{"compound": "Sb1 Sn2 Y3 Zr2", "space_group": "I4/mmm", "method": "r2SCAN", "modulus of elasticity in shear [GPa]": 36, "Young modulus [GPa]": 93}
{"compound": "cadmium silicon phosphide", "space_group": "Pna21", "method": "r2SCAN+rVV10", "modulus of elasticity in shear [GPa]": 41, "Young modulus [GPa]": 107}
{"compound": "B6 Er1 Ho1 Os1", "space_group": "Pbam", "method": "r2SCAN+rVV10", "modulus of elasticity in shear [GPa]": 212, "Young modulus [GPa]": 485}
{"compound": "Th4O7", "space_group": "Fd-3m", "method": "r2SCAN+rVV10", "modulus of elasticity in shear [GPa]": 85, "Young modulus [GPa]": 221}
{"compound": "O4 W1 Y1", "space_group": "P-1", "method": "r2SCAN", "modulus of elasticity in shear [GPa]": 57, "Young modulus [GPa]": 143}
{"compound": "wurtzite MgTe", "space_group": "P63mc", "method": "r2SCAN+rVV10", "modulus of elasticity in shear [GPa]": 13, "Young modulus [GPa]": 34}
{"compound": "As1 Be1 Na1", "space_group": "P63/mmc", "method": "r2SCAN+rVV10", "modulus of elasticity in shear [GPa]": 39, "Young modulus [GPa]": 92}
{"compound": "zinc molybdate", "space_group": "Cmcm", "method": "r2SCAN", "modulus of elasticity in shear [GPa]": 38, "Young modulus [GPa]": 96}